compound & case & method & remark & impurity segregation energy with respect to a substitutional lattice site in bulk RuAl (negative if bound) [eV] \\
\hline
Mg substituting for Ru at the Σ5 (310)[001] symmetric tilt grain boundary in RuAl with the CsCl structure & solute on the Ru site 2.5 Å away from the interface plane, boundary area of 0.84 nm² per solute atom & r²SCAN & not checked against measurements & 0.31 \\